aluminum orthoarsenate (AlAsO4) (No. 82)
functional: PBEsol
conduction-band effective mass: 0.58 m_e

KScO2 (No. 166)
functional: LDA
calculated largest gap near E_F: 3.524 eV
calculated electronic gap between occupied and empty levels: 3.524 eV